## amorphous Si84Al10Mg6 oxide
r2SCAN+rVV10 results
remark: a learned potential made the glass; this method failed its lab check; its conductivities tend to be low
Allen-Feldman thermal conductivity at 300 K: 0.953 W m-1 K-1
thermal diffusivity D at T = 300 K: 0.556 mm²/s

## glassy Ta₂O₅–TiO₂–BaO (55 mol% Ta₂O₅, 35.7 mol% TiO₂, 9.3 mol% BaO)
r2SCAN+rVV10 results
remark: a learned potential made the glass; this method failed its lab check; its conductivities tend to be low
Allen-Feldman thermal conductivity at 100 K: 0.348 W m-1 K-1
Allen-Feldman thermal conductivity at 150 K: 0.470 W m-1 K-1
Allen-Feldman thermal conductivity at 200 K: 0.558 W m-1 K-1
Allen-Feldman thermal conductivity at 250 K: 0.624 W m-1 K-1
Allen-Feldman thermal conductivity at 400 K: 0.737 W m-1 K-1
Allen-Feldman thermal conductivity at 500 K: 0.774 W m-1 K-1

## glassy Ge₃₂Se₂₅Te₂₄S₁₉
r2SCAN+rVV10 results
remark: a learned potential made the glass; this method failed its lab check; its conductivities tend to be low
Allen-Feldman thermal conductivity at 600 K: 0.139 W m-1 K-1

## amorphous HfO2, interstitial H, mean over sites, Fermi level at the valence band's top, against H2 molecules
r²SCAN results
remark: the same calculation in HSE06 failed its lab check; a learned potential made the glass
E_f (q = +1): -2.40 eV
E_f (q = 0): 1.67 eV
E_f (q = -1): 3.35 eV

## glassy Al₀.₅₄Hf₀.₄₆O₁.₆N₀.₀₈
r2SCAN+rVV10 results
remark: a learned potential made the glass
phonon heat capacity C_v(500 K) in the harmonic approximation: 0.467 J g⁻¹ K⁻¹
phonon heat capacity C_v(600 K) in the harmonic approximation: 0.487 J g⁻¹ K⁻¹

## glassy Te₅₄As₄₆
r2SCAN+rVV10 results
remark: a learned potential made the glass; this method failed its lab check; its conductivities tend to be low
Allen-Feldman thermal conductivity at 600 K: 0.132 W m-1 K-1

## a-Fe₇₃Cr₁₆B₁₁
r²SCAN results
remark: a learned potential made the glass
phonon heat capacity C_v(500 K) in the harmonic approximation: 0.472 J g⁻¹ K⁻¹
phonon heat capacity C_v(600 K) in the harmonic approximation: 0.478 J g⁻¹ K⁻¹

## a-Si–B–Al–O–N (23.7 at.% Si, 10.5 at.% B, 4.7 at.% Al, 43.4 at.% O and 17.7 at.% N)
r²SCAN results
remark: a learned potential made the glass
ε_s: 4.904

## glassy Te₃₈As₃₂Ge₃₀
r2SCAN+rVV10 results
remark: a learned potential made the glass
phonon heat capacity C_v(500 K) in the harmonic approximation: 0.261 J g⁻¹ K⁻¹
phonon heat capacity C_v(600 K) in the harmonic approximation: 0.262 J g⁻¹ K⁻¹

## amorphous C65H22Si13 at 2.106 g/cm³
r2SCAN+rVV10 results
remark: a learned potential made the glass
Cahill-Watson-Pohl minimum thermal conductivity at T = 300 K: 1.7 W m-1 K-1
Cahill–Pohl κ_min in the high-temperature limit: 2.6 W m-1 K-1
longitudinal wave velocity: 9.61 km/s
transverse speed of sound: 5.54 km/s

## glassy ZrO₂–Ta₂O₅ (83 mol% ZrO₂, 17 mol% Ta₂O₅)
r2SCAN+rVV10 results
remark: a learned potential made the glass
Cahill-Watson-Pohl minimum thermal conductivity at T = 300 K: 0.95 W m-1 K-1
Cahill–Pohl κ_min in the high-temperature limit: 1.1 W m-1 K-1
longitudinal wave velocity: 5.22 km/s
transverse speed of sound: 2.66 km/s

## glassy HfO₂–Al₂O₃–ZrO₂ (69 mol% HfO₂, 17 mol% Al₂O₃, 14 mol% ZrO₂)
r2SCAN+rVV10 results
remark: a learned potential made the glass
mass density ρ_m: 7.53 g/cc

## amorphous Al73Zr27 oxide
r2SCAN+rVV10 results
remark: a learned potential made the glass
phonon heat capacity C_v(100 K) in the harmonic approximation: 0.194 J g⁻¹ K⁻¹
phonon heat capacity C_v(150 K) in the harmonic approximation: 0.335 J g⁻¹ K⁻¹
phonon heat capacity C_v(200 K) in the harmonic approximation: 0.457 J g⁻¹ K⁻¹
phonon heat capacity C_v(250 K) in the harmonic approximation: 0.555 J g⁻¹ K⁻¹
phonon heat capacity C_v(300 K) in the harmonic approximation: 0.630 J g⁻¹ K⁻¹
phonon heat capacity C_v(400 K) in the harmonic approximation: 0.733 J g⁻¹ K⁻¹

## glassy Si₄₄Te₃₇Ge₁₉
r2SCAN+rVV10 results
remark: a learned potential made the glass
phonon heat capacity C_v(100 K) in the harmonic approximation: 0.194 J g⁻¹ K⁻¹
phonon heat capacity C_v(150 K) in the harmonic approximation: 0.243 J g⁻¹ K⁻¹
phonon heat capacity C_v(200 K) in the harmonic approximation: 0.274 J g⁻¹ K⁻¹
phonon heat capacity C_v(250 K) in the harmonic approximation: 0.293 J g⁻¹ K⁻¹
phonon heat capacity C_v(300 K) in the harmonic approximation: 0.305 J g⁻¹ K⁻¹
phonon heat capacity C_v(400 K) in the harmonic approximation: 0.319 J g⁻¹ K⁻¹

## glassy ZnO–GeO₂–WO₃ (54 mol% ZnO, 26 mol% GeO₂, 20 mol% WO₃)
r2SCAN+rVV10 results
remark: a learned potential made the glass
phonon heat capacity C_v(100 K) in the harmonic approximation: 0.201 J g⁻¹ K⁻¹
phonon heat capacity C_v(150 K) in the harmonic approximation: 0.282 J g⁻¹ K⁻¹
phonon heat capacity C_v(200 K) in the harmonic approximation: 0.342 J g⁻¹ K⁻¹
phonon heat capacity C_v(250 K) in the harmonic approximation: 0.388 J g⁻¹ K⁻¹
phonon heat capacity C_v(300 K) in the harmonic approximation: 0.422 J g⁻¹ K⁻¹
phonon heat capacity C_v(400 K) in the harmonic approximation: 0.469 J g⁻¹ K⁻¹

## amorphous C at 3.464 g/cm³
r2SCAN+rVV10 results
remark: a learned potential made the glass; the glass is under strong stress
calculated pressure: 18.0 GPa